rutile TiO$_2$ (space group P4$_2$/mnm, tetragonal), +1% [100] uniaxial strain | GGA-PBEsol | unit-cell edge length c 2.939 Å | ρ 4.261 g/cm3 | mean nearest-neighbour (NN) spacing 1.944 Å | shortest bond length from Ti to its first coordination sphere 1.944 Å | maximum first-shell bond length around titanium 1.982 Å | mean strain normal to the load axis -0.385 % [measured: unstrained TiO2 (rutile, P42/mnm): a = 4.594, c = 2.962 Å, density = 4.24 g/cm³]
ordered W$_{0.875}$Mo$_{0.125}$ (space group C2/m, monoclinic), -0.8% [010] uniaxial strain | GGA-PBE | near-Fermi-level density of states (DOS, window half-width ≈ 0.2 eV) 0.480 states/eV per atom | energy relative to the unstrained structure 1.160 meV atom⁻¹ | σ$_{uniaxial}$ (tensile > 0) -2.941 GPa